Computed values

Crystal  Theory  Work of separation [J m-2]  Closest atomic contact across the interface [angstrom]  Interfacial dipole step Δ_dip [eV]
γ-AgI(110) deposited on tetragonal InGaSb2(112) [zincblende (110)], coincidence cell 2  r2SCAN+rVV10  0.67  2.65  0.45